DFT results

With HSE06, we obtain for triclinic ordered Mg2In2.5Ga0.5 in #2 (remark: doubtful: it includes the strain energy of another functional's geometry) an energy of formation of -0.09 eV/atom.
Calculations on hexagonal RuPb8 in #189 with r²SCAN+SOC yield a volume of 28.7 Å³/atom.
Calculations on the (100) surface of Ba2SrAg in Pnma (8.5 Å film) with LDA (remark: doubtful: it includes the strain energy of another functional's geometry) yield a surface energy of 0.47 J/m2.
Calculations on iridium substituting for platinum in tetragonal Ru2PtGa4 in #139 (1 out of 4) with r²SCAN+rVV10 yield a substitution energy of -0.01 eV.
Calculations on the (110) facet of tetragonal Mg5La2Y in #139 (5.2 Å thick layer) with HSE06 yield a work function of 3.35 eV.
With PBEsol, we obtain for trigonal Sr3NbAl2O9 in #164 an elastic constant C33 of 321.3 GPa, an elastic constant C44 of 99.36 GPa and a Poisson's ratio (Hill average) of 0.251.
With RS-DDH, we obtain for Au substituting for Cd in TlCdZrF7 in Cmcm (1 in 4) a calculated widest gap near the Fermi level of 5.159 eV, a calculated gap between filled and empty levels of 5.159 eV, a net spin moment of the cell of 1 μB and a largest spin moment on one atom of 0.709 μB.
With PBEsol, we obtain for a neutral Mn vacancy in MnAl5 in P6322 (36-atom cell) a mean outward shift of the defect site's first shell of neighbours of 0.015 Å and a largest shift of a host atom of 0.043 Å.
With HSE12s, we obtain for the (100) surface of MnNi2Zn in I4/mmm (5.6 Å film) a largest spin moment on one atom of 4.382 μB.
Calculations on monoclinic KSnFI2 in #11 with rVV10 yield an energy of formation of -1.73 eV/atom.
Calculations on the (11-20) surface of NbMoRuC in P-6m2 (4.5 Å film) with PBEsol yield a density of states within about 0.2 eV of the Fermi level of 0.911 states/eV per atom.
Calculations on silver substituting for zirconium in tetragonal ZrS in #129 (1 out of 16) with PBEsol yield a density of states within about 0.4 eV of the Fermi level of 0.539 states/eV per atom.
With vdW-DF2, we obtain for monoclinic Hf2VPd2Ni2As4 in #6 a density of states within about 0.4 eV of the Fermi level of 0.436 states/eV per atom, a spin polarisation near the Fermi level of 24.03 % and a largest spin moment on one atom of 1.110 μB.
Calculations on a neutral Zn-on-Au antisite (site 2 of 6) in SrAu10Zn2 in P-1 (26-atom cell, from the pure elements) with PBEsol yield a defect formation energy of -0.56 eV.
Calculations on the (10-10) facet of rhombohedral La6RhCo in #148 (9.7 Å thick layer) with r2SCAN yield a work function of 2.66 eV.
Calculations on the (100) facet of tetragonal TlInF3 in #139 (8.6 Å thick layer) with r²SCAN+SOC yield a surface energy of 0.32 J/m2.
With PBEsol, we obtain for trigonal Ti5V3Al2N6 in #156 an energy of formation of -1.42 eV/atom.
Calculations on the (100) surface of Mn3Ni in I4/mmm (3.5 Å film) with PBEsol+SOC (remark: doubtful) yield a density of states within about 0.2 eV of the Fermi level of 0.814 states/eV per atom.
With HSE12s, we obtain for the (11-20) surface of KCuSe in P63/mmc (8.2 Å film) an ionization energy of 4.68 eV.
Calculations on indium substituting for zinc (site 3 of 3) in orthorhombic Sr2Pd4Zn5 in #69 (1 out of 15) with BEEF-vdW (remark: doubtful: it includes the strain energy of another functional's geometry) yield a substitution energy of 0.28 eV.
With revTPSS, we obtain for aluminum substituting for cobalt (6-fold site) in cubic Hf4Co7Si6 in #229 (1 out of 14) a density of states within about 0.4 eV of the Fermi level of 0.584 states/eV per atom.
Calculations on the (100) facet of monoclinic In6PSb5 in #5 (20.4 Å thick layer) with PBEsol yield an electron affinity of 4.29 eV.
With r2SCAN, we obtain for monoclinic ordered Pb4Se1.5S1.5 in #12 an energy of formation of -0.44 eV/atom.
With PBEsol, we obtain for platinum substituting for gold (next to 5 Au, 4 Ca and 1 Sc) in tetragonal CaScAu4 in #123 (1 out of 16) a density of states within about 0.4 eV of the Fermi level of 0.455 states/eV per atom.